{"compound": "In2PAs", "space_group": "P3m1", "system": "+3% biaxial strain in the (0001) plane, other dimensions held", "method": "r2SCAN", "wavenumber of the lowest-lying optical phonon at the Brillouin zone centre (negative if imaginary) [cm^-1]": 31.37}